compound & space group & case & functional & remark & result \\
\hline
bare RuAl(110) & - & ordered monolayer of the phosphonic acid C10H6F17O3P (R-PO(OH)2 → RPO3H* + ½ H2, R = 1H,1H,2H,2H-perfluorodecyl), 2.66 molecules per nm², 1 per cell & rev-vdW-DF2 & not checked against measurements; r2SCAN+rVV10's magnetism here may be an artefact & reaction energy per molecule relative to the uncoated surface and gas-phase molecules (negative = favorable) -2.38 eV; ΔE_rxn per unit area (vs uncoated surface + gas, negative if exothermic) -6.3 eV/nm²; bare-surface work function Φ0 4.94 eV \\
SiHI₂* on ScSi(010) (Sc/Si termination, cell with c < a < b) & - & - & optB88-vdW//rev-vdW-DF2 & the same calculation in rev-vdW-DF2 missed its lab check; some starts fell apart, so it may be short-lived & formation energy relative to HI(g), SiH₄(g) and H₂(g) -4.04 eV \\
3C-silicon carbide & - & gold-for-silicon substitution, 3C polytype, charge 0, spin 3/2, about Td symmetry, nucleus: Si with 4 C at 1.85 to 1.89 Å, 3.12 Å from the atom with the most spin, mean of 12 alike & r2SCAN on HSE06 geometries & the isotropic part lacks core polarization & isotropic hyperfine interaction with the ²⁹Si nucleus 3.62 MHz; anisotropic ²⁹Si hyperfine constant b (A∥ = a + 2b) -0.24 MHz \\
commensurately strained Al₀.₂₅Ga₀.₇₅As on (001) GaAs & - & Al atom (bonded to 1 Ga at 2.39 Å and 3 As at 2.46 to 2.47 Å; bonded to the added Ga; 3.5 Å into the Al0.25Ga0.75As from the interface) at Ga on As's site (charge -2; 5.0 Å into the Al0.25Ga0.75As from the interface) in a stack & HSE06 & one small model of the interface; the alloy is an ordered stand-in & q_IAO(Al) in the ground state 0.22 e \\
clean monoclinic ZrO₂(1̄11) slab & - & C atom (bonded to 3 H and In; C-In 2.19 Å) of intact adsorbed InMe3, at a coverage of 0.75/nm² & HSE06 ΔSCF on r2SCAN+rVV10 geometries & not checked against measurements & C 1s CLS (ref.: C bonded to 3 H and In in InMe3 gas) -0.82 eV \\
rhombohedral LaAlO3 & R-3c & Mg on Al's site next to interstitial H, charge -2, C1 symmetry, local vibrational mode: the highest of 3 & PBEsol at r2SCAN's lattice & may depend on the cell's size and k-points & harmonic frequency 1789 cm-1 \\
bare α-Al2O3(1-102) & - & ordered monolayer of the amine C4H11N (R-NH2 → RNH2*, R = butyl), 2.74 molecules per nm², 2 per cell & BEEF-vdW on rev-vdW-DF2 geometries & not checked against measurements & reaction energy per molecule relative to the uncoated surface and gas-phase molecules (negative = favorable) -1.60 eV \\
β-Si₃N₄(0001) surface terminated with 6.0 NH₂ and 6.0 NH per nm² & - & band of the antisymmetric N-H stretch of weakly hydrogen-bonded NH2 bonded to Si (one mode per cell) at the reacting site before the step N-H* + B2H6 → N-B2H5* + H2, 1.5 nm² per periodic cell & rev-vdW-DF2 & not checked against measurements & out-of-plane IR intensity per cell 3.7 km/mol \\
iridium & Fm3̄m, No. 225 & Al on one Ir site paired with F displaced from the center of a second, vacant Ir site, 108-atom host supercell & r2SCAN & - & Al–F separation in the most stable configuration found 1.81 Å \\
nickel monosilicide & Pnma, No. 62 & pair of off-center substitutional C atoms on Ni sites, MnP-type lattice, supercell with 96 lattice sites, relaxed separation 3.23 Å, nominal site separation 3.34 Å, bridged by 1 host atom, 4 Si and 1 Ni in the coordination shell of each C & PBEsol on rescaled r2SCAN geometries & not checked against measurements; may include binding to the vacancy beside C; the interaction reaches far, so further shells and periodic images may matter & E_bind (> 0 attractive, < 0 repulsive) -0.100 eV \\
interstitial O near the Si(001)/Al₂O₃ interface & - & 0.6 Å into the Si from interface 2, the lower (001) face of Si against Al2O3, bonded to 2 Si at charge 0, bonded to 2 Al at charge -2 & r2SCAN & one site in one model; not converged with the cell's size; its depth differs with its charge; the same calculation in HSE06 missed its lab check & spacing of the (q/q−1) and (q+1/q) charge transition levels, U_eff = ε(q/q−1) − ε(q+1/q), at q = -1 -1.29 eV \\
clean GaSb (110) & - & reaction Al(CH3)3(g) → Al(CH3)2* + CH3* (dissociative adsorption; Al(CH3)2 goes to the Sb atom and CH3 to the Ga atom) at two bonded surface atoms (bare Ga and bare Sb), in-plane supercell area 1.58 nm² & ωB97M-V//r2SCAN+rVV10 & r2SCAN+rVV10 missed its lab check on barriers & activation energy from the adsorbed state 0.09 eV; ΔE‡ measured from the infinitely separated reactants -0.77 eV; barrier for the reverse reaction 0.43 eV; effective energy barrier (largest climb from any state to any later state on the path) 0.09 eV \\
O-vacancy–H complex near the SiO₂/Si₀.₅Ge₀.₅(001) interface (Si₀.₅Ge₀.₅ strained to Si) & - & distance from interface 1 into the Si₀.₅Ge₀.₅: 0.3 Å & HISS & one site in one model; shallow levels aren't counted & stable charge state at the VBM of Si₀.₅Ge₀.₅ 1 e; thermodynamically stable charge state at EF = E_CBM in Si₀.₅Ge₀.₅ -1 e \\
thermal ALD of Cu on Cu(111) from Cu(P(CH3)3)(acac), then CH3CH(CH3)OH & - & doses: 10 Pa for 2 s then 100 Pa for 10 s, with 5 s purges, acac: acetylacetonate & a mean-field microkinetic model on rev-vdW-DF2 (worse than guessing on published processes) & this model missed its lab check; the model has no sink for the precursor's carbon, so any that stays limits growth; unlimited, CVD-like growth from an endless supply of gas; not yet steady & net Cu atom uptake per ALD cycle at 100 °C 13000 atoms/nm² \\
Ru & P63/mmc & C-S pair (interstitial C and S on Ru's site), 96-site supercell, 1.77 Å apart, sharing no host neighbours, C beside 4 Ru & r2SCAN & - & off-centre shift of sulfur relative to its lattice site 0.62 Å \\
hafnium silicate & I4₁/amd, No. 141 & niobium-for-silicon substitution & r2SCAN with HSE06 band edges & less sure for a partly filled d or f shell; an unsure finite-size correction; the host's gap may be too narrow; this method missed its lab check & (−1/−4) charge transition level above the VBM 6.44 eV; (−1/−4) charge transition level below the CBM 0.81 eV \\
Pt(111) with subsurface interstitial N & - & N adlayer at 10.6 at./nm² (5 at./cell), most weakly held atom buried at its energetically preferred site no more than 2.15 Å down, rest of the layer still on the surface & r2SCAN+rVV10 on rescaled rev-vdW-DF2 geometries & the same calculation in rev-vdW-DF2 missed its lab check on pure metals; reference state: metastable, as a structure with two adatoms bonded lies lower & energy with respect to surface-adsorbed N 0.11 eV \\
monoclinic hafnium oxide & - & defect pair of an oxygen-site vacancy and an interstitial hydrogen atom, 4-fold Hf-coordinated O site, mean distance 2.20 Å, total magnetic moment 1 μB for q = 0 and 0 μB for q = -1, metastable configuration for q = 0 & r2SCAN & one charge is never the lowest (negative U); one vibration describes it poorly; the host also self-traps holes; from an extrapolated curve; such barriers missed their lab check, and real ones can be far lower & Marcus activation energy for hole capture by the defect in charge state -1 1.61 eV \\
tetragonal strontium titanate & - & chromium-for-titanium substitution, total magnetic moment 2 μB for q = 0 and 3 μB for q = -1 & HISS & depends on the cell's size; may include a distortion of the host itself & mass-weighted structural difference ΔQ = (Σ mi ΔR_i²)^½ between charge states 0 and -1 2.32 amu^½ Å; largest atomic displacement between the 0 and -1 charge states 0.16 Å \\
HfSi2 & Cmcm & C49 structure, axes c < a < b, in shear on (010) along [001], other stresses relaxed & RPBE & the same calculation in r2SCAN missed its lab check & theoretical shear strength at the first true-stress peak 13.4 GPa \\
ZrSiO4 & I41/amd & vacancy of O next to a vacancy of Si, charge -1, spin 1/2, about C1 symmetry, nucleus: O with 2 Zr at 2.07 to 2.15 Å and 1 O at 2.23 Å, with the most spin & r2SCAN on HSE06 geometries & this charge is never the stable one; in a test radical the isotropic part was over 25% off the all-electron value & isotropic part of the ¹⁷O hyperfine tensor -109 MHz; uniaxial hyperfine constant b of the oxygen-17 nucleus (A∥ = a + 2b) -127 MHz \\
monoclinic (P21/c) ZrO2 with Ga on 6.25% of the cation sites and compensating vacancies on 1.56% of the O sites & - & clamped to the polar phase's (001) plane at +2% biaxial strain, in its own lowest orientation, one quasi-random Zr30Ga2O63 cell & LDA & not checked against measurements & relative energy (polar Pca2_1 film = 0) -61.9 meV per formula unit \\
ordered Mg₀.₅Zn₀.₅Se & P4̄m2, No. 115 & tungsten-for-magnesium substitution, alloy with an ordered atomic arrangement & DD-RSH-CAM & - & nearest-neighbour W–Se distance, charge state 0 2.53 Å; off-centre displacement of the W atom at charge 0 0.26 Å; nearest-neighbour W–Se distance, charge state -1 2.53 Å; off-centre displacement of the W atom at charge -1 0.56 Å \\
substitutional antimony on an ruthenium site in a-Ru₇₂B₂₈ & - & averaged over the different sites & r2SCAN & this method missed its lab check; a learned potential made the glass; some hops differ from the host atom's; only 1 site gave a value; sites were chosen for an easy hop of the host's atom & activation energy of the vacancy hop relative to that of Ru itself (difference in barriers minus vacancy binding) -1.37 eV \\
hydroxylated wurtzite ZnO(10-10), with 3.0 terminal OH, 3.0 bridging OH and 3.0 H2O per nm² & - & surface O atom (bonded to H and 3 Zn; donating an H bond to O; 1.8 Å below the adsorbate-free surface's top heavy atom) beside reacted acetylacetone (enol) (split into C5H7O2 (on Zn) and H (on O)), coverage 0.75 per nm² & r2SCAN on r2SCAN+rVV10 geometries & other products may be lower & ground-state QTAIM charge of O -1.31 e; final-state partial charge on O from Bader analysis, including the charge of the core hole -0.86 e \\
bare θ-TaN(0001), ending in Ta & - & ordered monolayer of the amine C6H7N (R-NH2 → RNH2*, R = phenyl), 3.84 molecules per nm², 2 per cell & rev-vdW-DF2 & this kind of calculation missed its lab check; a ring has leant over, and binds through its carbons & monolayer thickness (top atom of the uncoated surface to top atom of the molecules, excluding H) 4.3 Å \\
zinc-blende CdTe & F-43m & interstitial Te, net spin 1 μB at charge +1 and 0 μB at charge 0 & HISS & such barriers missed their lab check, and real ones can be far lower & Marcus activation energy for hole capture by the defect in charge state 0 0.01 eV \\
β-ZrF₄ (1̄11) surface & - & reaction Zr* + 4 F* + 3 C2H6(g) → Zr vacancy + ZrF(C2H5)3(g) + 3 HF(g) at a top Zr atom (originally bonded to 6 F), 1.80 nm² slab cell & rev-vdW-DF2//r2SCAN+rVV10 & r2SCAN+rVV10 missed its lab check on which materials etch & net reaction energy per atom removed 9.48 eV \\
the reaction Al(CH3CH(CH2)CH3)2(Cp)* → Al(CH3CH(CH2)CH3)(Cp)* + CH3CH(CH2)CH3* on Al-terminated NiAl(100) & - & - & RPBE//rev-vdW-DF2 & - & apparent activation barrier, referenced to the gas-phase reactant 0.08 eV \\
AlSc & Pm3̄m, No. 221 & V_Al–S complex & RPBE on rescaled r2SCAN geometries & not checked against measurements & log10 of the vacancy-to-host-atom ratio at which half of the sulfur is trapped at 100 °C -20.2; log10 of the vacancy-to-host-atom ratio at which half of the sulfur is trapped at 400 °C -11.6; log10 of the vacancy-to-host-atom ratio at which half of the sulfur is trapped at 800 °C -7.6 \\
OH-terminated α-cristobalite SiO₂(101) with 4.9 single Si-OH groups per nm² & - & band of the O-H stretch of weakly hydrogen-bonded OH bonded to Si (2 modes per cell) at the reacting site after the step In-O-H* + HfCl4 → In-O-HfCl3* + HCl (earlier: InMe3 binds at O-H and loses Me as CH4, then H2O replaces the grafted group's Me with OH, releasing CH4 (twice)), 1.6 nm² per periodic cell & rev-vdW-DF2 & not checked against measurements; the product may have lower forms & out-of-plane IR intensity per cell 120 km/mol \\
C interstitial near the Al₂O₃/4H-SiC(0001) interface & - & 1.1 Å into the amorphous Al2O3 from interface 1, the Si face, (0001), of 4H-SiC against Al2O3, bonded to 1 Al + 2 O at charge +2, bonded to 3 Al + 1 O at charge -2, Fermi level at the VBM of 4H-SiC, against graphite & HSE06 & one site in one model; its depth differs with its charge; not checked against measurements & formation energy of the -1 charge state 6.84 eV \\